Calculated properties

According to r²SCAN, ordered Ba0.5Ca1.5Zn (space group C2/m) has a ρλ along the worst axis of 44.3 ×10⁻¹⁶ Ω m² and a current spin polarization of 2 %.